- beta-Ga2O3 in C2/m, Be on Ga's site next to Ca on Ga's site: HSE pairing energy (> 0 is attractive) for Be$_\text{Ga}^{×}$ + Ca$_\text{Ga}^{×}$ ⇌ (Be$_\text{Ga}$–Ca$_\text{Ga}$)$^{×}$ 1.20 eV, pairing energy (> 0 is attractive) for Be$_\text{Ga}^{×}$ + Ca$_\text{Ga}$′ ⇌ (Be$_\text{Ga}$–Ca$_\text{Ga}$)′ 0.41 eV, pairing energy (> 0 is attractive) for Be$_\text{Ga}$′ + Ca$_\text{Ga}$′ ⇌ (Be$_\text{Ga}$–Ca$_\text{Ga}$)′′ -0.24 eV
- NaLaTiO4 in P4/nmm, (001) surface, ending in Na over O: r²SCAN surface energy per unit area 0.45 J/m^2
- Ag$_2$SiSe$_3$ in P2$_1$/c, Si interstitial, optimal growth conditions for forming the defect: r2SCAN with HSE06 band edges (remark: further charges may be stable) formation energy ΔE$_f$ with the Fermi level at the center of the bandgap 2.37 eV
- α-Si$_3$N$_4$ in P31c, substitutional Zn on the Si site, 6c position, (x, y, z) = (0.09, 0.83, 0.29): HSE (remark: further charges may be stable) (2-/-) defect level above the top of the valence band 1.58 eV, (2-/-) defect level below the bottom of the conduction band 4.56 eV
- TaBi$_3$O$_7$(110) surface in C222$_1$, terminated by a half layer of O over Bi, Bi, a half layer of O and O: r²SCAN Δz of surface O (positive away from the slab center) -0.30 Å
- Ga$_x$B$_{1-x}$N (x = 0.969) in F$\bar{4}$3m, randomly mixed alloy: r²SCAN volume per atom 11.2 A^3/atom
- InNi$_4$Y(100) surface in F$\bar{4}$3m, terminated by a half layer of Y over 2 Ni: r²SCAN surface energy per unit area 1.73 J/m^2
- LaSb5O12 in R-3m, interstitial H, in the growth that favours it most: r2SCAN with HSE06 band edges E$_{form}$ at the VBM (q = +1) -1.93 eV, E$_{form}$ at the VBM (q = -1) 5.61 eV
- Sc$_2$Se$_3$ in C2/m, substitutional Co on the Sc site, Wyckoff site 4g, x = 0, y = 0.33, z = 0: r2SCAN with HSE06 band edges (-/0) defect level above the top of the valence band 0.59 eV, (-/0) defect level below the bottom of the conduction band 0.81 eV, (2-/-) defect level above the top of the valence band 1.14 eV, (2-/-) defect level below the bottom of the conduction band 0.26 eV
- monoclinic ZrO2 in P21/c, Cl on O's site next to Ge on Zr's site: HSE metastable (0/+) defect level above the top of the valence band 4.11 eV, metastable (0/+) defect level below the bottom of the conduction band 1.10 eV, metastable (-/0) defect level above the top of the valence band 3.54 eV, metastable (-/0) defect level below the bottom of the conduction band 1.66 eV
- Al$_4$CO$_4$ in Cmc2$_1$, C-on-Al antisite, Wyckoff site 8b, x = 0.23, y = 0.34, z = 0.79, growth conditions minimizing the defect formation energy: r2SCAN with HSE06 band edges formation energy ΔE$_f$ with the Fermi level at the center of the bandgap 7.13 eV
- hexagonal La$_2$O$_3$, Ge-F pair (Ge$_\text{La}$–F$_\text{O}$): r²SCAN metastable (+/2+) defect level above the top of the valence band 3.11 eV, metastable (0/+) defect level above the top of the valence band 2.08 eV, metastable (-/0) defect level above the top of the valence band 4.01 eV, metastable (4-/3-) defect level above the top of the valence band 3.50 eV